Be2Pd3Ca [P6/mmm]; PBEsol; formation enthalpy: -0.64 eV/atom
CoK2RbF6 [R-3m], non-spin-polarized; r2SCAN+U; formation enthalpy: -2.71 eV/atom
Tl3PTeSe2 [Cm]; r2SCAN+rVV10; formation enthalpy: -0.29 eV/atom
LiVO3 [R-3c]; r2SCAN; formation enthalpy: -2.39 eV/atom
cubic LaH3; r2SCAN+rVV10; formation enthalpy: -0.70 eV/atom
Cs2Nb3Sn5Br [P-3m1]; r2SCAN; formation enthalpy: -0.38 eV/atom
Hg2BeSnS4 [I-42m]; r2SCAN; formation enthalpy: -0.40 eV/atom
RhAcH3 [Pm-3m]; r2SCAN; formation enthalpy: -0.57 eV/atom
BiSnRb3H2 [R3m]; r2SCAN+rVV10; formation enthalpy: -0.30 eV/atom
BaAgGe3 [I4mm]; r2SCAN; formation enthalpy: -0.34 eV/atom
Lu3Ru3GeAs2 [P-6]; r2SCAN; formation enthalpy: -0.94 eV/atom
CaY2Se4 [Cmmm]; r2SCAN+rVV10; formation enthalpy: -2.12 eV/atom
Pd3H2 [P-3m1]; r2SCAN+rVV10; formation enthalpy: -0.08 eV/atom
Tl2VO2F3 [Cm]; r2SCAN; formation enthalpy: -2.32 eV/atom
KTiF5 [C2/m]; r2SCAN; formation enthalpy: -3.55 eV/atom
PdLi3H3 [P4/mmm]; PBEsol; formation enthalpy: -0.45 eV/atom
IrDySi2 [Cmcm]; r2SCAN; formation enthalpy: -1.01 eV/atom
Zn2LiRbTe3 [Ama2]; r2SCAN; formation enthalpy: -0.81 eV/atom
SrS2 [I4/mcm]; r2SCAN; formation enthalpy: -1.62 eV/atom
ZrPbBr2 [P-3m1]; r2SCAN+rVV10; formation enthalpy: -1.06 eV/atom
Bi3Ba4KO [I4/mcm]; r2SCAN+rVV10; formation enthalpy: -1.49 eV/atom
SrCs2H2F2 [I4/mmm]; r2SCAN+rVV10; formation enthalpy: -1.98 eV/atom
orthorhombic Cu5CsS3; r2SCAN+rVV10; formation enthalpy: -0.48 eV/atom
Pt2IrB3 [P-3m1]; r2SCAN; formation enthalpy: -0.16 eV/atom